crystal, symmetry, case, method, remark, principal ²⁷Al hyperfine coupling of smallest magnitude [MHz], aluminum-27 A-tensor principal value ranked second by magnitude [MHz], aluminum-27 A-tensor principal value with the largest magnitude [MHz]
2H-aluminum nitride, -, "substitutional zinc impurity at the aluminum site neighboring a substitutional zinc impurity at the aluminum site (ZnAl–ZnAl), charge +1, spin 3/2, about Cs symmetry, nucleus: Al with 4 N at 1.86 to 1.89 Å, 1.89 Å from the atom with the most spin", HSE06 hybrid DFT, the isotropic part lacks core polarization, -15.0, -16.2, -16.8
α-alumina, -, "substitutional lanthanum impurity at the aluminum site neighboring a substitutional yttrium impurity at the aluminum site (LaAl–YAl), charge +1, spin 1/2, about C1 symmetry, nucleus: Al with 6 O at 1.84 to 1.97 Å, 1.87 Å from the atom with the most spin", HSE06 hybrid DFT, the isotropic part lacks core polarization, -9.18, -10.9, -11.7
monoclinic zirconia, -, "substitutional aluminum impurity at the zirconium site neighboring a substitutional silicon impurity at the zirconium site (AlZr–SiZr), charge 0, spin 1/2, about C1 symmetry, nucleus: Al with 6 O at 1.87 to 2.02 Å, part of the defect, 4.98 Å from the atom with the most spin", HSE06 hybrid DFT, "a lower, rearranged state exists; the isotropic part lacks core polarization", -0.26, -0.28, 0.66
cubic yttrium oxide, Ia-3, "substitutional aluminum impurity at the yttrium site neighboring an oxygen interstitial (Al_Y–Oᵢ), charge +1, spin 1/2, on the Y site with 6 O at a mean 2.28 Å, about C1 symmetry, nucleus: Al with 5 O at 1.82 to 2.09 Å, part of the defect, 3.03 Å from the atom with the most spin", HSE06 hybrid DFT, this charge is never the stable one; the isotropic part lacks core polarization, -4.03, -5.09, -5.62
HfZrO4, Pc, "Al on Zr's site next to W on Hf's site, polar orthorhombic phase, Hf and Zr in alternate (001) planes, charge -1, spin 1, about C1 symmetry, nucleus: Al with 6 O at 1.89 to 2.08 Å, part of the defect, 3.19 Å from the atom with the most spin", HSE06 hybrid DFT, the isotropic part lacks core polarization, 10.3, 10.5, 12.7
4H-SiC, P63mc, "Al on Si's site next to Al on Si's site, 4H polytype, charge -1, spin 1/2, on the hexagonal site of Si and the hexagonal site of Si, about Cs symmetry, nucleus: Al with 4 C at 1.96 to 2.01 Å, part of the defect, 2.0 Å from the atom with the most spin, mean of 2 alike", HSE06 hybrid DFT, the isotropic part lacks core polarization, -15.8, -42.7, -44.0
cubic MgO (magnesium oxide), Fm-3m, "substitutional aluminum impurity at the magnesium site neighboring a substitutional boron impurity at the magnesium site (AlMg–BMg), charge +1, spin 1/2, about Cs symmetry, nucleus: Al with 6 O at 1.91 to 2.07 Å, part of the defect, 3.5 Å from the atom with the most spin", HSE06 hybrid DFT, the isotropic part lacks core polarization, 0.01, -1.49, -1.60